1. ordered Mg₀.₇₅Zn₀.₂₅O (112̄0) [R3̄m], film thickness 6.0 Å: PBE+D3(BJ) electron affinity (EA) 3.03 eV
2. ordered Cd₀.₅Mg₀.₂₅Zn₀.₂₅Te [I4̄]: PET-MAD-S 1.6+D3(BJ) (machine-learned potential) bulk modulus B 42 GPa
3. Sn₂GeSeTe₂ (112̄0) [P3m1], film thickness 4.3 Å: optB86b-vdW (remark: doubtful: it includes the strain energy of another functional's geometry) specific surface energy 0.37 J m-2
4. Si5C4Ge [Cm]: DFT (LDA) (remark: doubtful: it includes the strain energy of another functional's geometry) formation energy 0.03 eV/atom